Simulation summary

According to r2SCAN-D4//ωB97X-D3(BJ), the gas-phase reaction MoCl5 + HOSiH2OSiH2OH → Mo(OSiH2OSiH2OH)Cl4 + HCl (second reactant: a molecular model of a pair of neighbouring silanols; surface modeled: silica) (remark: not checked against measurements; a proton relay through the neighboring OH wasn't searched, and can be far lower) has an activation enthalpy ΔH‡ at 298 K for the doublet pathway from isolated reactants of -16.2 kJ/mol.
According to r2SCAN-D4//ωB97X-D3(BJ), the gas-phase dissociative ionization e⁻ + MoOFCl → MoFCl⁺ + O + 2 e⁻ (remark: not checked against measurements) has a thermodynamic energy threshold E$_{thr}$ at 0 K of 15.48 eV.
According to optB88-vdW//r2SCAN+rVV10, the reaction AlMe2(OiPr) → AlMe(OiPr)* + Me* (AlMe2(OiPr) = isopropoxodimethylaluminium) at a full inhibitor layer of acetic acid (bound by AcOH → C2H3O2* + ½ H2; 7.6 per nm²) on bare Ru(0001) (1.57 nm² cell) (remark: not checked against measurements; from a constrained structure, not a true saddle) has an apparent activation energy relative to the separated reactants of 3.51 eV and an activation energy from the adsorbed state of 4.55 eV.
According to RPBE//rev-vdW-DF2, CCHCHCO(ads) on Ir(211) (remark: the same calculation in rev-vdW-DF2 missed its lab check) has a formation energy taking CH$_4$(g), H$_2$O(g) and H$_2$(g) as reference states of 5.02 eV.
At the PBEsol on HSE06 geometries level, interstitial H next to interstitial N in 4H-SiC (P63mc) (4H polytype, charge +1, spin 1/2, about Cs symmetry, nucleus: Si with 4 C at 1.84 to 1.88 Å, 2.65 Å from the atom with the most spin, mean of 2 alike) (remark: the isotropic part lacks core polarization) shows a ²⁹Si isotropic hyperfine coupling constant of -40.6 MHz and a ²⁹Si dipolar hyperfine coupling T (A∥ = a$_{iso}$ + 2T) of -11.1 MHz.
According to PBEsol on r2SCAN geometries, Si on Ti's site in amorphous TiN (mean over sites) (remark: not checked against measurements; a learned potential made the glass) has an E$_{sub}$ with μ_Si and μ_Ti set to the bulk elements of 2.52 eV.
According to RPBE, L12 Rh$_3$Ta (remark: not checked against measurements) has an A$_{FS}$ (sum of spin-up and spin-down) of 30.6 Å⁻², an average carrier speed at the Fermi level of 5.88 ×10⁵ m/s and a density of states at the Fermi level of 0.539 states/(eV atom).
At the PBE0-D3(BJ)//ωB97M-V level, the gas-phase reaction WBr4 + H2 → WHBr3 + HBr (remark: not checked against measurements; the saddle lies below the separated products; oxidative addition wasn't searched) shows a one-step activation enthalpy at 298 K relative to the separated reactants of 100.1 kJ/mol.